Q: What does r2SCAN give for monoclinic MoPt3Rh [Cm]?
A: The imaginary part of the interband dielectric function at 0.5 eV is 127, the imaginary part of the interband dielectric function at 0.75 eV is 97, the imaginary part of the interband dielectric function at 1 eV is 74, the imaginary part of the interband dielectric function at 1.25 eV is 65, the imaginary part of the interband dielectric function at 1.5 eV is 55 and the imaginary part of the interband dielectric function at 2 eV is 47.

Q: What does r2SCAN give for tetragonal AlCaGa2Zn [I-4m2]?
A: The imaginary part of the interband dielectric function at 0.5 eV is 11, the imaginary part of the interband dielectric function at 0.75 eV is 15, the imaginary part of the interband dielectric function at 1 eV is 14, the imaginary part of the interband dielectric function at 1.25 eV is 20, the imaginary part of the interband dielectric function at 1.5 eV is 18 and the imaginary part of the interband dielectric function at 2 eV is 22.

Q: What does r2SCAN give for orthorhombic Ag2BaInPd [Imm2]?
A: The imaginary part of the interband dielectric function at 3 eV is 6.9 and the imaginary part of the interband dielectric function at 5 eV is 3.6.

Task: estimate the r2SCAN result for NbN [P-62m].
Answer: imaginary part of the interband dielectric function at 0.5 eV 0.07, imaginary part of the interband dielectric function at 0.75 eV 4.8, imaginary part of the interband dielectric function at 1 eV 28, imaginary part of the interband dielectric function at 1.25 eV 25, imaginary part of the interband dielectric function at 1.5 eV 17 and imaginary part of the interband dielectric function at 2 eV 14

Q: What does r2SCAN give for monoclinic AgAuPd [C2]?
A: The imaginary part of the interband dielectric function at 0.5 eV is 33, the imaginary part of the interband dielectric function at 0.75 eV is 18, the imaginary part of the interband dielectric function at 1 eV is 19, the imaginary part of the interband dielectric function at 1.25 eV is 18, the imaginary part of the interband dielectric function at 1.5 eV is 17 and the imaginary part of the interband dielectric function at 2 eV is 15.

Q: What does r2SCAN give for orthorhombic Ru6YZr5 [Cmmm]?
A: The imaginary part of the interband dielectric function at 3 eV is 19 and the imaginary part of the interband dielectric function at 5 eV is 13.

Q: What does r2SCAN give for Sc3Ni2In [P4/mmm]?
A: The imaginary part of the interband dielectric function at 3 eV is 14 and the imaginary part of the interband dielectric function at 5 eV is 9.9.

Q: What does r2SCAN+rVV10 give for tetragonal CdSb2Sn [I-42d]?
A: The imaginary part of the interband dielectric function at 0.5 eV is 2.7, the imaginary part of the interband dielectric function at 0.75 eV is 3.2, the imaginary part of the interband dielectric function at 1 eV is 4.5, the imaginary part of the interband dielectric function at 1.25 eV is 10, the imaginary part of the interband dielectric function at 1.5 eV is 18 and the imaginary part of the interband dielectric function at 2 eV is 10.

Task: estimate the r2SCAN result for orthorhombic MgPtSn2 [Cmcm].
Answer: imaginary part of the interband dielectric function at 0.5 eV 29, imaginary part of the interband dielectric function at 0.75 eV 45, imaginary part of the interband dielectric function at 1 eV 45, imaginary part of the interband dielectric function at 1.25 eV 45, imaginary part of the interband dielectric function at 1.5 eV 34 and imaginary part of the interband dielectric function at 2 eV 26

Task: estimate the r2SCAN result for tetragonal CaNbPd6 [P4/mmm].
Answer: imaginary part of the interband dielectric function at 3 eV 20 and imaginary part of the interband dielectric function at 5 eV 7.7

Q: What does r2SCAN give for orthorhombic CuGe3La2 [Fmmm]?
A: The imaginary part of the interband dielectric function at 3 eV is 14 and the imaginary part of the interband dielectric function at 5 eV is 8.9.

Task: estimate the r2SCAN result for tetragonal CrFe2V3 [P4/mmm].
Answer: imaginary part of the interband dielectric function at 0.5 eV 47, imaginary part of the interband dielectric function at 0.75 eV 41, imaginary part of the interband dielectric function at 1 eV 30, imaginary part of the interband dielectric function at 1.25 eV 26, imaginary part of the interband dielectric function at 1.5 eV 24 and imaginary part of the interband dielectric function at 2 eV 24